DFT results

3C-carborundum, -1% biaxial strain in the (111) plane
functional: DFT-PBEsol
energy relative to the unstrained cell: 3.960 meV/atom
mean in-plane stress, positive in tension: -6.172 GPa

GeSc2Te4, sheet, +1.6% uniaxial strain along a shortest lattice vector
functional: WC
electron affinity: 4.57 eV

In2AlPAs2 (P3m1)
functional: DFT-r2SCAN
calculated band gap: 0.79 eV

C₃Ge₃Pb₂Si₄ (No. 156)
functional: DFT (LDA)
remark: doubtful: it includes the strain energy of another functional's geometry
formation energy: 0.20 eV/atom

MoN₂Ta (No. 25)
functional: PET-MAD-S 1.6 (machine-learned potential)
lowest optical phonon at the zone centre (negative if imaginary): 134.3 cm⁻¹

CoCu₆Ni₂Pt₃ (No. 25), +2.4% biaxial strain in the (100) plane
functional: DFT-PBEsol
remark: doubtful
energy relative to the unstrained cell: 13.58 meV/atom

LaLuNbO₈Ta (No. 3), -1% biaxial strain in the (010) plane
functional: DFT-PBEsol
volume: 12.5 Å³/atom

CoCu (No. 166)
functional: DFT-PBEsol
density of states within about 0.4 eV of the Fermi level: 1.000 states/eV per atom
spin polarisation near the Fermi level: -64.59 %
largest spin moment on one atom: 1.519 μB